Simulation summary

We ran BEEF-vdW on rev-vdW-DF2 geometries on an ordered monolayer of the alkyne C14H26 (Ge-H* + R-C≡CH → Ge-CH=CHR*, R = dodecyl) on (100)-oriented germanium (2x1 reconstruction, each dimer atom passivated by one hydrogen atom) (3.13 molecules/nm², 1 per cell) (remark: this kind of calculation missed its lab check; such changes were mostly too negative) and found that its ΔWF upon coating (vacuum-level offset, band bending not included) is -0.79 eV.